DFT results

4H-ZnS; GW (G₀W₀@PBE); calculated band gap: 3.37 eV; vs observed: band gap 3.85 eV (4H)
CdZnO2 (P3m1); rVV10; calculated band gap: 0.00 eV
Hf3Zr2N5 (R-3m); rSCAN; calculated band gap: 0.00 eV
InAlO3 (R-3); GW (G₀W₀@PBE); calculated band gap: 4.38 eV
CoZnF4 (Cmmm); PBEsol+U; calculated band gap: 3.02 eV
SnGeSSe3 (Pm), +1.6% biaxial strain in the (001) plane; PBE+D3(BJ); calculated band gap: 0.00 eV
MoSSe, 2D slab; HSE06@PBE; calculated band gap: 2.01 eV
Mg2Zn2Se3Te (Cm), on the lattice of Mg2Cd2Se3Te; HSE06@PBE; calculated band gap: 1.84 eV
LuLaO3 (P3m1), +1.2% biaxial strain in the (0001) plane; HSE06@PBE; calculated band gap: 5.99 eV; vs observed: unstrained LuLaO3 (perovskite, Pnma): optical gap 5.6 eV
LaCuAl3 (I4mm), on the lattice of LaAuAl3; AM05; calculated band gap: 0.00 eV
Mg3B5C (Amm2), -2.4% biaxial strain in the (010) plane; vdW-DF-cx; calculated band gap: 0.00 eV
CuMg2GeO4 (Cm), +1.5% uniaxial strain along [001]; rev-vdW-DF2; calculated band gap: 0.00 eV
wurtzite AlSb (P63mc); PBEsol+SOC; calculated band gap: 0.66 eV; vs observed: AlSb (phase not stated): band gap 1.6 eV (indirect, conduction minimum at X)
Al5As4Sb (R3m), +1.6% uniaxial strain along [0001]; DFT (PBEsol); calculated band gap: 0.43 eV
Sn3GeO8 (P2); DFT (PBEsol); calculated band gap: 1.21 eV
SiTe2 (P-3m1), on the lattice of VTe2; DFT (LDA); calculated band gap: 0.00 eV
Mo2SeTe3 (P3m1), -1.2% biaxial strain in the (0001) plane; HSE06@PBE; calculated band gap: 1.05 eV
Nb2TaAsO10 (Pm), -1% uniaxial strain along [010]; DFT (PBEsol); calculated band gap: 0.20 eV
TaAlO4 (P-421m), on the lattice of AlVO4; hybrid DFT (HSE06); calculated band gap: 5.26 eV
Si2GeSn (R3m); rVV10; calculated band gap: 0.00 eV
AuTe2I (Pmma), +1.5% uniaxial strain along [001]; DFT (PBE); calculated band gap: 0.00 eV
W4S5Te3 (Cm); GLLB-SC; calculated band gap: 1.02 eV
WMoTe4 (P-3m1); DFT (LDA); calculated band gap: 0.71 eV
GeSi3C4 (Cm); DFT (r2SCAN); calculated band gap: 2.65 eV
Ti2SnBa3O9 (P4/mmm), at 8 GPa; hybrid DFT (HSE06); calculated band gap: 3.32 eV
Ge2SiN4 (P21/m), +1.5% biaxial strain in the (001) plane, other dimensions held; DFT (PBEsol); calculated band gap: 2.56 eV
rutile-type ZnF2, +3% uniaxial strain along [001]; GW (G₀W₀@PBE); calculated band gap: 6.73 eV; vs observed: unstrained ZnF2 (P42/mnm): band gap 7.0 eV
AlIn3O6 (R3), +1.6% biaxial strain in the (0001) plane; HSE06@PBE; calculated band gap: 3.33 eV
CdZn5O6 (Cm), -1.5% biaxial strain in the (010) plane; HSE06@PBE; calculated band gap: 2.08 eV
Sc2Mn2N3Cl3 (P-6m2); revPBE; calculated band gap: 0.00 eV
MoCrTi4N6 (C2/m), +2.4% uniaxial strain along [100]; DFT (PBEsol); calculated band gap: 0.00 eV
ZnMg3O4 (Cmmm); HSE06@PBE; calculated band gap: 5.29 eV